First-principles data

Calculations on BaIrNiCu in R3m (+0.8% biaxial strain in the (0001) plane) with HSE yield a density of states N(E) averaged over approximately E$_F$ ± 0.2 eV of 0.275 states/eV per atom, a total energy per atom referenced to zero strain of 2.367 meV per atom and a direction-averaged in-plane stress σ$_{ip}$ (positive for tension) of 2.263 GPa.
Calculations on Sn1 Ta1 V2 in Cmcm, No. 63 (-2.25% (001) biaxial strain) with BLYP yield a density of states N(E) averaged over approximately E$_F$ ± 0.2 eV of 0.944 states/eV per atom.
With HSE, we obtain for Ca1 Co2 Ge1 P1 in I4mm, No. 107 (in the unit cell of SrCo$_2$GeP) a density of states N(E) averaged over approximately E$_F$ ± 0.2 eV of 0.280 states/eV per atom.
With r²SCAN, we obtain for ZrN in P-62m a density of states N(E) averaged over approximately E$_F$ ± 0.2 eV of 0.652 states/eV per atom.
With r²SCAN, we obtain for Al1 Nb2 V3 in R$\bar{3}$m, No. 166 a density of states N(E) averaged over approximately E$_F$ ± 0.2 eV of 0.998 states/eV per atom, a polarization-averaged intraband plasma energy of 3.929 eV, an in-plane Drude plasma frequency of 3.895 eV, a Drude plasma energy ħω_p along the c axis of 3.996 eV, a direction-averaged resistivity scaling figure of merit (ρ$_{0λ}$) of 10.58 10⁻¹⁶ Ω m² and a basal-plane ρλ of 10.45 10⁻¹⁶ Ω m².
Calculations on Ba1 Pd1 Sb1 in P$\bar{6}$m2, No. 187 (in the unit cell of BaPdAs) with GGA-PBEsol yield a density of states N(E) averaged over approximately E$_F$ ± 0.2 eV of 0.602 states/eV per atom, an average band velocity magnitude at E$_F$ of 4.704 10⁵ m/s, a polarization-averaged intraband plasma energy of 4.487 eV, an in-plane Drude plasma frequency of 5.375 eV, a Drude plasma energy ħω_p along the c axis of 1.615 eV and a direction-averaged resistivity scaling figure of merit (ρ$_{0λ}$) of 16.82 10⁻¹⁶ Ω m².
With r²SCAN, we obtain for Ge3 Pb2 in R3m, No. 160 (in the unit cell of Sn$_2$Ge$_3$) a density of states N(E) averaged over approximately E$_F$ ± 0.2 eV of 0.100 states/eV per atom.
With r²SCAN, we obtain for TaRh2Al in P4/mmm a density of states N(E) averaged over approximately E$_F$ ± 0.2 eV of 0.479 states/eV per atom and an average band velocity magnitude at E$_F$ of 6.178 10⁵ m/s.
Calculations on In4 La1 Y1 in F$\bar{4}$3m, No. 216 with rSCAN yield a density of states N(E) averaged over approximately E$_F$ ± 0.2 eV of 0.497 states/eV per atom.
In experiments on unstrained Ga1 Ge1 Mn1 (Cu2Sb type, P4/nmm), the ordered moment is 1.66 μB (for Mn, M(I) site). With GGA-PBEsol, we obtain for Ga1 Ge1 Mn1 in P4/nmm, No. 129 (-1.2% (100) biaxial strain) a density of states N(E) averaged over approximately E$_F$ ± 0.2 eV of 0.634 states/eV per atom, a DOS spin polarization near E$_F$ of -60.36 %, a largest atomic spin magnetic moment of 1.705 Bohr magnetons, a total energy per atom referenced to zero strain of 2.169 meV per atom and a direction-averaged in-plane stress σ$_{ip}$ (positive for tension) of -2.309 GPa.
Calculations on HfTaAl2 in Cmmm with GGA-PBEsol yield a density of states N(E) averaged over approximately E$_F$ ± 0.2 eV of 0.571 states/eV per atom, an average band velocity magnitude at E$_F$ of 4.933 10⁵ m/s, a Hill-averaged shear modulus G$_H$ of 69.66 GPa, a Young's modulus (Voigt–Reuss–Hill average) of 179.4 GPa, a ν$_{VRH}$ of 0.288 and a longitudinal wave velocity of the polycrystalline aggregate of 4.845 km/s.
Calculations on RhNi3Al4 in Im-3m with LAK yield a density of states N(E) averaged over approximately E$_F$ ± 0.2 eV of 0.570 states/eV per atom.
Calculations on WC-type molybdenum phosphide (+1% (0001) biaxial strain) with GGA-PBEsol yield a density of states N(E) averaged over approximately E$_F$ ± 0.2 eV of 0.413 states/eV per atom, an average band velocity magnitude at E$_F$ of 5.955 10⁵ m/s, a polarization-averaged intraband plasma energy of 5.439 eV, an in-plane Drude plasma frequency of 5.181 eV, a Drude plasma energy ħω_p along the c axis of 5.921 eV and a direction-averaged resistivity scaling figure of merit (ρ$_{0λ}$) of 11.10 10⁻¹⁶ Ω m².
Calculations on Cr3 Hf2 Mn1 in R$\bar{3}$m, No. 166 (+3.6% uniaxial deformation along [11$\bar{2}$0]) with GGA-PBEsol yield a density of states N(E) averaged over approximately E$_F$ ± 0.2 eV of 0.698 states/eV per atom, a total energy per atom referenced to zero strain of 11.59 meV per atom and an axial stress under uniaxial loading (tensile positive) of 7.294 GPa.
With HSE, we obtain for HfTiC in Fmmm a density of states N(E) averaged over approximately E$_F$ ± 0.2 eV of 0.311 states/eV per atom.
With LDA, we obtain for Ta2 V3 in Fmmm, No. 69 a density of states N(E) averaged over approximately E$_F$ ± 0.2 eV of 1.380 states/eV per atom.